[rev-vdW-DF2//PBE0-D3(BJ)] the gas-phase reaction SiF3CH3 → CH3 + SiF3: ΔH_298K of reaction = 404.0 kJ mol⁻¹
[ωB97M(2)//PBE0-D3(BJ)] the gas-phase reaction Rh(CH2CHCH2)3 → Rh(CH2CHCH2)2 + CH2CHCH2 (remark: not checked against measurements; far from the other functionals): ΔH_298K of reaction = 260.1 kJ mol⁻¹
[ωB97M-V//PBE0-D3(BJ)] gas-phase reaction Cu(dmap)2 → CuH(dmap) + CH3N(CH3)CH2C(CH3)O, dmap: 1-dimethylamino-2-propoxide (remark: not checked against measurements): ΔH_298K of reaction = 194.5 kJ mol⁻¹
[r2SCAN+rVV10//PBE0-D3(BJ)] gas-phase reaction Al(CH3CH(CH3)O)I2 → Al(CH3CHO)I2 + CH3 (remark: not checked against measurements): ΔH_298K of reaction = 327.5 kJ mol⁻¹
[PBE0-D3(BJ)] gas-phase reaction MoCl6 + H2O → MoCl5(OH) + HCl (remark: not checked against measurements): ΔH_298K for the reaction = -0.2 kJ mol⁻¹, entropy of reaction at 298 K and 1 bar = 20 J/(mol K)
[ωB97M(2)//PBE0-D3(BJ)] gas-phase reaction Si(OEt)4 → Si(OH)(OEt)3 + C2H4 (remark: not checked against measurements): ΔH_298K for the reaction = 58.6 kJ mol⁻¹
[r2SCAN-D4//PBE0-D3(BJ)] the gas-phase reaction AlH2(CH2CHCH2) → AlH + CH3CHCH2 (remark: the same calculation in ωB97M-V missed its lab check): ΔH_298K of reaction = 166.7 kJ mol⁻¹
[CCSD(T)//PBE0-D3(BJ)] gas-phase reaction Al(N(CH3)2)2(CH3O) → Al(N(CH3)2)(CH3N)(CH3O) + CH3 (remark: not checked against measurements): ΔH_298K of reaction = 363.2 kJ mol⁻¹
[PW6B95-D3(BJ)//ωB97X-D3(BJ)] ligand-exchange reaction MoOCl3 + SiH3N(CH3)2 → MoO(N(CH3)2)Cl2 + SiH3Cl in the gas phase (remark: not checked against measurements): 298 K reaction enthalpy = -43.9 kJ mol⁻¹
[r2SCAN-D4//ωB97X-D3(BJ)] the gas-phase abstraction Al(C2H5)3 + OH → Al(CH3CH)(C2H5)2 + H2O: 298 K reaction enthalpy = -111.7 kJ mol⁻¹
[r2SCAN-D4//ωB97X-D3(BJ)] gas-phase ligand exchange between GeCl4 and Al(C2H5)3 to form GeCl3CH2CH3 and Al(C2H5)2Cl (remark: not checked against measurements): 298 K reaction enthalpy = -138.3 kJ mol⁻¹
[PBE0-D3(BJ)] the gas-phase reaction RhBr3 + NH3 → RhBr2(NH2) + HBr (remark: not checked against measurements; a ground state's spin is unsure): ΔH_298K for the reaction = 34.6 kJ mol⁻¹, entropy of reaction at 298 K and 1 bar = -2 J/(mol K)